perfect face-centred cubic Cu (pulled perpendicular to (410) at 0 K, transverse strains and shear held at zero, in the smallest cell, which rules out slip) was studied in DFT (r2SCAN), where its mean lateral stress at the highest normal stress, tension positive equals 16.3 GPa.

CF2/TiO2-terminated tetragonal SrTiO3(001) (clean) (adsorbed without dissociation, 0.83/nm²) was studied in ωB97M-V//r2SCAN+rVV10 (remark: not checked against measurements; the real surface's reconstruction is left out; at best metastable, as a reacted form is lower in r2SCAN+rVV10), where its E_slab+ads − E_slab − E_ads,free equals -2.13 eV.

Au on Si's site next to interstitial Fe in diamond cubic Si (Fd-3m) (charge -1, spin 2, about Cs symmetry, nucleus: Si with 4 Si at 2.33 to 2.36 Å, 4.74 Å from the atom with the most spin, mean of 2 alike) was studied in r2SCAN on HSE06 geometries (remark: the ground state is unsure; the isotropic part lacks core polarization), where its ²⁹Si Fermi contact term equals -13.0 MHz and its anisotropic ²⁹Si hyperfine constant b (A∥ = a + 2b) equals -1.82 MHz.

Within hybrid DFT (HSE06), F on O's site next to N on O's site in ZrSiO4 (I41/amd) (in its lowest form at each charge) (remark: the supercell may bias an open shell's anisotropy; not checked against measurements) is found to have a strain derivative of the defect formation energy, dE_f/dε, for biaxial tension in the (001) plane, q = +1, EF at the VBM of -66 meV/%, a minimum ∂E_form/∂ε over orientations, uniaxial tension along [100] with lateral relaxation, charge state +1, Fermi level at Ev of -90 meV/% and a max. dE_f/dε over orientations (uniaxial stress ∥ [100], tensile ε > 0, q = +1, EF = E_VBM) of 27 meV/%.

P-for-Si substitution at the Σ9 (221)[1-10] STGB of fluorite-structured CoSi2 (GB solute coverage = 0.79 atoms nm⁻²) was studied in r2SCAN + Landauer transport (remark: this method missed its lab check on pure metals' clean boundaries; may not be converged), where its RA_doped − RA_clean equals -0.1 fΩ m², its specific resistance equals 1.89 fΩ m², its electron reflection coefficient R (mean) equals 60.5 % and its area-normalized Landauer conductance equals 0.3210 ×10¹⁵ S/m².

Within hybrid DFT (HSE06), Al_N in 2H-aluminum nitride (overall spin moment 2 μB when the defect charge is 0, 1 μB when it is -1) (remark: such values missed their lab check) is found to have a reorganisation energy λ for q = 0, starting at the q = -1 equilibrium geometry of 0.68 eV, a S (q = 0, from the q = -1 geometry) of 13, a 1D effective phonon energy ħΩ, charge 0, 0/-1 CCD of 42 meV, a reorganisation energy λ for q = -1, starting at the q = 0 equilibrium geometry of 0.67 eV, a S (q = -1, from the q = 0 geometry) of 13 and a 1D effective phonon energy ħΩ, charge -1, 0/-1 CCD of 42 meV.

The ligand transfer F* + HI → I* + HF, which hands I to a top Al atom (originally bonded to 2 O and 2 F) on fluorinated α-phase Al2O3(0001) with 10.2 F per square nanometre (cell area 1.37 nm²) was studied in rev-vdW-DF2//r2SCAN+rVV10 (remark: r2SCAN+rVV10 missed its lab check on barriers; a lower path may exist; the starting site has a lower form), where its activation energy from the adsorbed state equals 0.43 eV, its ETS relative to the separated reactants equals 0.20 eV and its reverse activation energy from the adsorbed products equals 0.05 eV.

Within r2SCAN molecular dynamics, the recoil ejection of GaCl from the surface of restructured form of amorphous InGaZnO4 with OH, subsequently with OH swapped for Cl at 5.2/nm² (kick along the outward normal to the group GaCl as a whole with ligands that it shared with its neighbours, which has 3 Ga-O and 1 Cl-In bonds to the surface and whose Ga lies 3.27 Å below the highest atom, 1.16 nm² cell at 0 K, one trajectory after a recoil of 15.49 eV) (remark: a learned potential made the glass) is found to have a Δz of GaCl at 10.3 fs of 0.540 Å, a Δz of GaCl at 20.8 fs of 1.04 Å, a Δz of GaCl at 32.8 fs of 1.53 Å, a Δz of GaCl at 46.3 fs of 2.01 Å, a Δz of GaCl at 61.3 fs of 2.50 Å and a Δz of GaCl at 79.3 fs of 3.03 Å.

As_Si–Hf_Si in alpha-quartz silica (0 charge state, S = 1/2, symmetry close to C1) was studied in r2SCAN on HSE06 geometries (remark: this charge is never the stable one), where its sum of As atomic spin populations equals 0.42 electrons, its sum of Hf atomic spin populations equals 0.00 electrons, its sum of O atomic spin populations equals 0.56 electrons and its sum of Si atomic spin populations equals 0.02 electrons.

Within harmonic transition-state theory on optB88-vdW//rev-vdW-DF2, the reaction Hf(CH3O)(MeCp)(CH3)* → Hf(MeCp)(CH3)* + CH3O* on Hf/N-terminated HfN(100) (remark: the same calculation in rev-vdW-DF2 missed its lab check on barriers) is found to have a log10 of the rate constant of the forward reaction in s⁻¹ at 200 °C of 0.9, a log10 of the rate constant of the forward reaction in s⁻¹ at 300 °C of 3.0, a log10 of the rate constant of the forward reaction in s⁻¹ at 400 °C of 4.4 and a log10 of the reverse reaction rate per site in s⁻¹ at unit coverages and 300 °C of 5.5.

An F atom (in F5Mo; bonded to Mo; F-Mo 1.88 Å; one of 4 alike) of reacted MoF6 (split into F5Mo (on O) and F (on Hf)) on aminated m-HfO2(001) (3.8 μ-NH2 nm⁻², 3.8 μ-OH nm⁻²) (at a coverage of 0.95/nm²) was studied in r2SCAN ΔSCF on r2SCAN+rVV10 geometries (remark: its lab check passed, but had no case like this; the surface is metastable, as it has a lower form; other products may be lower), where its F 1s core-level binding energy (CLBE, from the surface's pre-adsorption vacuum level, aligned to one measured peak) equals 689.40 eV.

Within DFT (r2SCAN), vacancy-mediated magnesium diffusion in trigonal ditungsten carbide (W2C) (#162) (on the W sublattice, in a pair with one W vacancy) (remark: this method missed its lab check) is found to have an activation energy for diffusion with a frozen-in vacancy concentration of 3.11 eV.